Crystal & Symmetry & Case & Theory & Result \\
\hline
ordered Mg0.5Zn0.5O & #26 & Ir_Zn center, atomically ordered alloy & r²SCAN with HSE06 band edges & ZPL of the conduction-band-to-defect transition (initial charge state +2) 2.12 eV; d_FC (electron capture, initial charge state +2) 1.00 eV; average vibrational quantum for electron capture by a centre of charge +2 74 meV; lower bound on the Huang–Rhys factor S for electron capture in charge state +2 13.5; classical CC-diagram barrier to nonradiative electron trapping by a defect of charge +2 0.31 eV; PL FWHM (300 K, electron capture, initial charge +2) 0.68 eV \\
ordered In0.25Al0.75As & #215 & Pd_Al center, atomically ordered alloy & HSE06 & ZPL of the conduction-band-to-defect transition (initial charge state 0) 1.32 eV; d_FC (electron capture, initial charge state 0) 0.19 eV; average vibrational quantum for electron capture by a centre of charge 0 24 meV; lower bound on the Huang–Rhys factor S for electron capture in charge state 0 8.0; classical CC-diagram barrier to nonradiative electron trapping by a defect of charge 0 1.64 eV; emission maximum assuming radiative electron capture by a center of charge 0 1.13 eV \\